According to TM, a (110)-oriented surface of TiPtAu in P4/nmm, no. 129 (9.5 Å slab) (remark: doubtful: it includes the strain energy of another functional's geometry) has a surface energy of 1.86 J m-2.
According to HSE06, a (11-20)-oriented surface of V4AuC2S in P-6m2, no. 187 (6.0 Å slab) has a density of states within about 0.2 eV of the Fermi energy of 0.437 states/eV per atom.
At the PBEsol+DMFT level, CoPt4Pd in P4/mmm, no. 123 shows a largest long-lived d-shell local moment in the paramagnetic state of 1.487 μ_B, a maximum equal-time d-shell moment of 1.877 μ_B and a quasiparticle mass enhancement of 2.141.
According to SCAN, Fe6SiSn2 in P-62m, no. 189 has a net magnetization of 1.48 μB/atom.
According to HLE17, a Se substitutional on N (SeN) (site 2 of 2) in beta-NaFeO2-type MgSiN2 (12.5% Se-doped) has a net magnetic moment of the simulation cell (spin only) of 0.997 μ_B and a maximum spin magnetic moment on a single atom of 0.156 μ_B.
According to HSE06, the (010) surface of Zr2Ti3N5 in Immm (6.6 Å film) has an E_vac − EF of 2.41 eV.
According to MVS, a (110)-oriented surface of CoPt2Ni in P4/mmm, no. 123 (5.7 Å slab) has an E_vac − EF of 4.97 eV.
According to SevenNet-0 (machine-learned potential), RhSb3Se6S2 in C2/m, no. 12 (remark: doubtful: it includes the strain energy of another functional's geometry) has a formation energy from the elements of -0.21 eV/atom.